Relaxed structures from a DFT study of Si on P's site at the In core of the 30° Shockley partial in InP (F-43m)

They can include metastable forms and reference structures, such as a clean host or a free molecule. Learned potentials proposed many of the starting structures, and made any amorphous part.

The defect in the dipole's cell (In288P287Si, charge +2, net moment 1 μB), relaxed in r2SCAN:
576
Lattice="22.3452 -20.4671 0.9988 21.172 20.4671 -0.9253 0 0 16.707" pbc="T T T"
P 13.007 9.778 -0.397
In 15.435 10.619 -0.276
In 29.907 10.647 -0.342
P 15.467 13.181 -0.263
P 17.896 6.385 -0.221
P 25.141 6.376 -0.18
In 20.311 7.228 -0.183
In 27.538 7.237 -0.234
P 20.283 9.783 -0.208
P 27.511 9.786 -0.25
In 22.694 10.631 -0.2
P 22.696 13.186 -0.172
In 17.888 14.041 -0.187
In 25.101 14.038 -0.202
P 22.809 2.966 -0.09
In 17.969 3.834 -0.145
In 25.205 3.824 -0.105
P 17.957 16.603 -0.112
P 25.126 16.592 -0.126
In 20.383 17.47 -0.079
In 15.862 0.442 0.042
In 22.947 0.415 0.047
P 13.524 -0.479 0.142
P 27.762 -0.451 0.069
P 18.297 -3.827 0.209
In 20.704 -2.983 0.179
In 13.549 -3.032 0.293
In 27.985 -3.004 0.268
P 30.525 -7.241 0.405
P 32.971 -3.758 0.401
In 11.175 -6.56 0.48
In 32.946 -6.352 0.496
P 11.226 -4.047 0.492
P 8.737 -7.282 0.616
In 6.344 -3.006 0.732
In 35.425 -2.961 0.804
P 6.389 -0.444 0.865
In 4.056 0.468 0.978
P 42.933 -0.436 1.068
In 40.536 0.429 1.105
P 35.641 -0.401 1.201
P 4.407 3.001 1.234
In 6.86 3.829 1.301
P 6.921 6.385 1.421
In 35.962 3.929 1.488
P 35.974 6.466 1.548
P 9.973 -0.636 1.628
In 9.359 7.195 1.621
P 11.893 2.919 1.72
P 33.546 3.159 1.735
In 31.131 7.319 1.728
P 31.128 9.853 1.739
In 11.795 10.655 1.671
P 14.245 6.377 1.77
P 16.655 9.779 1.822
In 26.306 10.634 1.847
In 14.303 3.821 1.85
In 28.792 3.857 1.934
P 21.525 6.377 1.914
P 28.755 6.406 1.853
In 16.669 7.222 1.857
In 23.932 7.228 1.909
P 23.902 9.782 1.887
In 19.073 10.631 1.878
P 19.091 13.191 1.903
P 26.302 13.187 1.873
In 21.505 14.045 1.925
P 19.186 2.974 1.966
P 26.415 2.971 1.992
In 21.595 3.824 1.989
P 21.563 16.603 2.006
In 23.975 17.47 1.987
P 31.303 -0.45 2.129
P 24.166 -0.446 2.146
In 12.243 0.409 2.145
In 19.356 0.427 2.149
In 26.55 0.42 2.138
In 33.547 0.671 2.138
In 21.94 -16.616 2.228
P 16.954 -0.425 2.192
P 19.528 -17.481 2.265
P 22.005 -14.059 2.323
In 24.424 -13.211 2.335
In 21.994 -6.392 2.345
P 21.927 -3.837 2.274
In 17.104 -2.976 2.303
In 24.337 -2.998 2.29
In 17.214 -13.173 2.383
P 24.444 -10.652 2.371
P 17.204 -10.625 2.419
In 19.615 -9.785 2.371
In 26.866 -9.813 2.421
P 26.856 -7.251 2.395
P 19.583 -7.232 2.358
In 14.753 -6.394 2.445
P 14.71 -3.841 2.408
P 29.235 -3.844 2.384
In 31.657 -2.993 2.436
In 29.277 -6.412 2.473
In 9.959 -3.099 2.473
P 31.726 -10.694 2.569
In 12.374 -9.8 2.563
P 12.356 -7.256 2.606
P 34.163 -7.232 2.609
In 7.531 -6.434 2.714
In 36.601 -6.418 2.81
P 7.557 -3.885 2.771
In 7.82 0.429 2.797
P 36.661 -3.85 2.88
In 39.109 -3.016 2.985
P 2.966 -0.438 3.083
In 0.579 0.437 3.126
P 39.363 -0.46 3.193
In 37.002 0.42 3.244
P 8.134 2.927 3.374
P 37.116 2.984 3.537
In 10.592 3.719 3.747
P 10.584 6.304 3.732
In 34.778 7.295 3.652
In 32.344 4.011 3.828
P 32.349 6.528 3.807
In 13.001 7.203 3.84
P 13.006 9.779 3.778
In 29.919 10.671 3.841
In 27.544 7.252 3.943
P 27.521 9.802 3.929
In 15.432 10.624 3.898
P 15.459 13.19 3.909
P 15.528 2.969 3.976
P 30.019 2.99 4.007
In 17.953 3.815 4.037
P 17.889 6.371 3.957
P 25.149 6.383 3.999
In 20.305 7.224 3.996
P 20.285 9.782 3.97
In 22.697 10.636 3.977
P 22.712 13.195 4.005
In 17.884 14.034 3.994
In 25.12 14.056 3.975
P 22.816 2.971 4.089
In 25.209 3.831 4.073
P 17.947 16.595 4.079
P 25.185 16.616 4.05
In 20.371 17.46 4.104
P 20.589 -0.436 4.229
In 15.664 0.425 4.242
In 22.979 0.421 4.23
In 30.103 0.431 4.216
P 23.13 -17.474 4.314
In 25.553 -16.614 4.328
P 27.743 -0.457 4.25
In 18.346 -16.609 4.365
P 25.627 -14.057 4.428
In 20.808 -13.199 4.418
P 23.209 -7.241 4.44
In 18.38 -6.388 4.45
P 18.32 -3.836 4.385
P 25.566 -3.848 4.396
In 20.721 -2.987 4.358
In 27.981 -3.008 4.446
P 13.224 -0.433 4.37
P 18.395 -14.052 4.457
In 28.053 -13.216 4.5
P 28.088 -10.652 4.521
P 20.815 -10.642 4.457
In 16.006 -9.785 4.519
In 23.231 -9.799 4.456
P 15.976 -7.238 4.516
In 25.627 -6.407 4.472
In 13.475 -2.982 4.475
P 13.602 -10.638 4.616
In 30.516 -9.814 4.637
P 30.529 -7.236 4.58
P 32.983 -3.758 4.571
In 32.95 -6.353 4.673
In 11.111 -6.347 4.667
P 11.056 -3.76 4.685
P 8.73 -7.248 4.798
In 6.43 -2.999 4.901
In 35.449 -3.011 4.969
P 6.731 -0.44 4.99
In 4.286 0.427 5.123
P 35.796 -0.466 5.331
P 42.888 -0.446 5.261
In 40.513 0.436 5.314
In 33.561 0.672 5.322
P 4.443 2.981 5.4
In 6.883 3.812 5.458
In 35.982 3.932 5.636
P 6.932 6.375 5.584
P 35.982 6.467 5.723
In 9.364 7.196 5.79
In 11.795 10.655 5.847
P 11.841 2.884 5.927
P 33.578 3.135 5.869
In 31.135 7.308 5.915
P 31.13 9.845 5.918
In 14.274 3.791 6.039
P 14.231 6.355 5.95
P 28.757 6.402 6.026
In 16.657 7.21 6.031
P 16.65 9.771 5.993
In 26.302 10.632 6.023
P 19.19 2.975 6.14
In 28.8 3.852 6.079
P 21.524 6.379 6.09
In 23.93 7.229 6.083
P 23.899 9.781 6.064
In 19.069 10.626 6.055
P 19.091 13.186 6.081
P 26.295 13.182 6.057
In 21.506 14.044 6.099
In 23.98 17.478 6.148
P 26.422 2.97 6.168
In 21.596 3.826 6.163
P 21.568 16.603 6.178
P 16.971 -0.434 6.29
P 24.176 -0.442 6.34
P 31.46 -0.4 6.281
In 19.364 0.427 6.286
In 26.565 0.42 6.334
P 19.523 -17.476 6.444
In 21.937 -16.609 6.408
P 22.003 -14.053 6.501
In 24.42 -13.199 6.513
P 24.446 -10.641 6.547
P 19.584 -7.23 6.543
In 21.996 -6.391 6.526
P 14.71 -3.851 6.534
P 21.93 -3.835 6.46
In 17.102 -2.985 6.459
In 24.341 -2.996 6.471
In 17.221 -13.17 6.558
P 17.206 -10.623 6.603
In 19.618 -9.783 6.552
In 26.869 -9.804 6.601
P 26.865 -7.24 6.571
In 14.758 -6.402 6.602
In 29.288 -6.399 6.649
P 29.258 -3.827 6.554
In 31.681 -2.957 6.602
In 12.104 0.402 6.566
P 31.728 -10.694 6.743
In 12.372 -9.805 6.694
P 12.358 -7.263 6.694
P 34.162 -7.232 6.788
In 7.523 -6.445 6.907
In 9.924 -3.098 6.915
In 36.6 -6.424 6.994
P 7.525 -3.901 6.994
P 36.656 -3.856 7.07
In 39.099 -3.006 7.171
P 2.999 -0.428 7.178
In 7.677 0.444 7.225
In 0.606 0.438 7.256
P 39.316 -0.445 7.391
In 36.957 0.485 7.434
P 8.089 2.962 7.576
P 9.93 -0.627 7.74
P 37.113 3.023 7.712
In 34.772 7.317 7.82
In 10.56 3.738 7.943
P 10.574 6.316 7.91
In 32.356 3.931 7.976
P 32.368 6.468 7.976
In 12.996 7.205 8.016
P 13.006 9.778 7.953
In 29.905 10.648 8.018
P 15.556 2.974 8.15
P 17.894 6.387 8.133
In 27.537 7.237 8.117
P 20.281 9.784 8.148
P 27.51 9.786 8.105
In 15.434 10.617 8.073
P 15.465 13.181 8.085
P 30.011 3.005 8.179
In 17.967 3.836 8.209
In 25.204 3.827 8.245
P 25.14 6.378 8.175
In 20.309 7.23 8.172
In 22.693 10.632 8.155
P 22.695 13.187 8.186
In 17.886 14.041 8.169
In 25.1 14.039 8.154
P 25.125 16.593 8.232
In 30.201 0.467 8.349
P 22.809 2.968 8.264
P 17.952 16.604 8.257
In 20.381 17.469 8.28
P 20.545 -0.43 8.41
P 27.829 -0.445 8.416
In 15.86 0.442 8.396
In 22.947 0.417 8.406
P 23.14 -17.474 8.483
In 18.357 -16.6 8.549
In 25.565 -16.615 8.488
In 20.705 -2.982 8.534
P 13.522 -0.479 8.496
P 25.632 -14.058 8.594
P 18.399 -14.046 8.636
In 20.812 -13.195 8.598
P 20.821 -10.639 8.635
In 23.236 -9.795 8.635
P 23.218 -7.237 8.617
In 18.367 -6.381 8.628
In 25.635 -6.399 8.648
P 18.298 -3.827 8.563
P 25.582 -3.839 8.571
In 13.548 -3.032 8.647
In 28 -3.002 8.617
In 28.061 -13.228 8.668
P 28.089 -10.661 8.695
In 15.991 -9.778 8.695
P 15.957 -7.226 8.696
P 32.971 -3.762 8.747
P 13.575 -10.605 8.79
In 30.516 -9.82 8.813
P 30.525 -7.24 8.757
In 11.174 -6.56 8.835
P 11.225 -4.047 8.846
In 32.946 -6.359 8.852
P 8.737 -7.281 8.974
In 6.343 -3.005 9.088
In 35.429 -3.017 9.157
P 6.388 -0.443 9.222
In 4.054 0.467 9.338
P 42.941 -0.437 9.425
P 35.74 -0.452 9.474
In 40.552 0.435 9.481
P 4.405 3.001 9.59
In 6.858 3.827 9.655
In 35.994 3.951 9.826
P 6.919 6.383 9.775
P 35.978 6.481 9.889
P 9.972 -0.636 9.984
In 9.358 7.191 9.975
In 11.792 10.647 10.024
In 33.6 0.657 10.05
P 11.892 2.919 10.073
P 33.578 3.15 10.079
P 14.244 6.378 10.123
In 31.144 7.294 10.072
P 31.134 9.833 10.089
In 14.302 3.822 10.204
P 28.76 6.404 10.2
In 16.667 7.225 10.21
P 16.651 9.783 10.176
P 23.901 9.783 10.241
In 19.069 10.634 10.234
In 26.305 10.634 10.2
P 26.302 13.187 10.228
P 19.185 2.975 10.319
P 26.42 2.968 10.337
In 21.593 3.825 10.341
In 28.793 3.857 10.262
P 21.523 6.378 10.268
In 23.929 7.229 10.262
P 19.086 13.194 10.262
In 21.501 14.046 10.281
In 23.971 17.47 10.344
P 21.558 16.605 10.366
P 16.952 -0.425 10.546
P 24.191 -0.442 10.493
P 31.407 -0.438 10.505
In 12.243 0.409 10.499
In 19.352 0.428 10.502
In 26.583 0.419 10.478
P 19.532 -17.474 10.623
In 21.946 -16.613 10.583
P 21.934 -3.833 10.626
In 24.345 -2.994 10.641
P 22.008 -14.056 10.678
In 17.222 -13.167 10.735
In 24.426 -13.208 10.689
P 24.446 -10.648 10.725
In 19.618 -9.781 10.724
P 19.587 -7.228 10.711
P 26.86 -7.246 10.748
In 21.999 -6.388 10.697
P 29.249 -3.836 10.734
In 17.104 -2.977 10.656
P 17.206 -10.62 10.771
In 26.868 -9.81 10.774
In 14.753 -6.396 10.798
In 29.282 -6.408 10.827
P 14.71 -3.843 10.761
In 9.96 -3.1 10.828
In 31.682 -3.011 10.805
P 31.723 -10.7 10.922
In 12.375 -9.805 10.915
P 12.356 -7.261 10.959
P 34.157 -7.243 10.965
In 7.53 -6.433 11.069
P 7.557 -3.884 11.126
In 36.596 -6.433 11.163
P 36.642 -3.878 11.245
In 7.82 0.428 11.153
In 39.076 -3.004 11.342
P 2.958 -0.438 11.442
P 39.318 -0.442 11.531
In 0.569 0.435 11.492
In 36.961 0.488 11.625
P 8.134 2.926 11.728
P 37.126 3.042 11.885
In 34.783 7.286 12.008
In 10.592 3.719 12.101
P 10.583 6.302 12.086
P 13.004 9.777 12.133
In 32.329 3.969 12.182
P 32.36 6.492 12.152
In 13 7.203 12.194
In 29.923 10.663 12.188
P 15.527 2.969 12.33
P 17.887 6.373 12.311
P 25.15 6.382 12.349
In 20.303 7.225 12.35
In 27.546 7.249 12.292
P 20.283 9.783 12.323
P 27.523 9.799 12.279
In 15.43 10.626 12.255
In 22.695 10.637 12.331
P 15.452 13.191 12.271
In 17.873 14.045 12.348
In 25.119 14.055 12.328
P 22.817 2.97 12.437
P 29.996 3.003 12.356
In 17.952 3.817 12.391
In 25.21 3.83 12.419
P 22.71 13.195 12.359
P 17.928 16.608 12.433
P 25.185 16.616 12.404
In 20.354 17.465 12.459
P 27.777 -0.455 12.592
P 20.592 -0.436 12.577
In 15.663 0.425 12.596
In 22.984 0.421 12.571
In 30.132 0.463 12.563
P 23.125 -17.475 12.672
In 18.36 -16.585 12.724
In 25.549 -16.616 12.684
P 18.321 -3.836 12.737
P 25.572 -3.843 12.748
In 20.722 -2.987 12.709
P 13.223 -0.434 12.724
P 25.623 -14.06 12.782
P 18.402 -14.033 12.814
In 20.814 -13.189 12.773
P 20.819 -10.633 12.811
In 23.234 -9.794 12.81
P 23.212 -7.236 12.793
In 18.38 -6.388 12.803
In 25.63 -6.404 12.825
In 13.476 -2.983 12.828
In 27.991 -3.01 12.8
In 28.049 -13.222 12.854
P 28.081 -10.66 12.875
In 16.005 -9.788 12.873
P 30.512 -7.255 12.936
P 15.976 -7.24 12.869
P 32.958 -3.806 12.936
P 13.601 -10.646 12.968
In 30.508 -9.828 12.991
In 11.112 -6.351 13.021
In 32.931 -6.382 13.032
P 11.057 -3.763 13.038
P 8.732 -7.255 13.148
In 6.43 -2.999 13.255
In 35.407 -2.994 13.321
P 6.729 -0.44 13.345
In 4.283 0.426 13.478
Si 35.669 -0.457 13.618
P 42.852 -0.44 13.617
In 40.46 0.428 13.677
P 4.442 2.979 13.755
In 6.882 3.811 13.812
P 6.93 6.373 13.938
In 35.977 3.926 14.015
In 33.515 0.684 14.137
P 35.977 6.465 14.086
In 9.362 7.193 14.144
In 11.793 10.651 14.204
P 11.842 2.884 14.281
P 33.541 3.181 14.266
P 14.231 6.355 14.305
In 31.142 7.298 14.26
P 16.649 9.772 14.349
P 31.132 9.837 14.265
In 14.274 3.791 14.393
In 28.785 3.86 14.445
P 21.526 6.377 14.442
P 28.757 6.407 14.377
In 16.657 7.211 14.386
In 23.932 7.226 14.435
P 23.9 9.779 14.416
In 19.067 10.628 14.407
In 26.304 10.629 14.375
P 19.089 13.189 14.429
P 26.296 13.18 14.408
P 19.192 2.974 14.492
P 26.413 2.967 14.516
In 21.598 3.824 14.515
In 21.504 14.045 14.451
P 21.565 16.605 14.526
In 23.977 17.478 14.499
P 16.972 -0.435 14.642
In 19.366 0.426 14.636
P 24.173 -0.445 14.682
P 31.343 -0.42 14.687
In 26.561 0.417 14.668
P 19.511 -17.48 14.804
In 21.925 -16.614 14.766
P 21.93 -3.836 14.812
In 17.103 -2.985 14.812
In 24.34 -2.998 14.822
P 22 -14.056 14.856
In 17.216 -13.17 14.917
In 24.416 -13.202 14.868
P 24.442 -10.644 14.902
In 19.616 -9.783 14.906
P 19.583 -7.23 14.896
P 26.857 -7.246 14.926
In 21.996 -6.391 14.879
P 14.71 -3.852 14.887
P 29.245 -3.836 14.915
In 12.105 0.402 14.919
P 17.204 -10.622 14.958
In 12.375 -9.811 15.049
In 26.865 -9.809 14.955
P 12.359 -7.268 15.047
In 14.758 -6.404 14.955
In 29.28 -6.407 15.006
In 31.671 -2.981 14.965
P 31.725 -10.699 15.097
P 34.159 -7.24 15.145
In 7.524 -6.448 15.256
P 7.526 -3.903 15.345
In 9.925 -3.099 15.267
In 36.595 -6.417 15.359
P 36.634 -3.859 15.431
In 39.068 -2.996 15.527
P 2.99 -0.427 15.529
In 0.593 0.436 15.604
In 7.679 0.445 15.577
P 39.243 -0.432 15.759
In 36.84 0.477 15.773
P 8.09 2.962 15.929
P 9.931 -0.627 16.092
P 37.1 3.016 16.091
In 34.77 7.312 16.187
In 10.56 3.738 16.297
P 10.575 6.316 16.265
P 32.355 6.496 16.343
In 32.324 3.965 16.372
In 12.996 7.205 16.371
P 15.558 2.974 16.503
P 29.986 3.015 16.541
In 30.115 0.478 16.734
P 23.137 -17.477 16.836
In 25.561 -16.617 16.841
P 20.545 -0.431 16.76
In 18.337 -16.604 16.906
P 25.63 -14.06 16.948
P 25.57 -3.846 16.926
P 18.395 -14.049 16.992
In 20.806 -13.198 16.952
In 28.06 -13.229 17.021
P 28.089 -10.663 17.049
P 20.818 -10.642 16.989
In 23.232 -9.799 16.99
P 23.212 -7.242 16.971
In 18.366 -6.382 16.982
In 25.628 -6.405 17.003
P 13.575 -10.608 17.148
In 15.99 -9.778 17.052
P 15.956 -7.226 17.051
In 30.515 -9.819 17.166
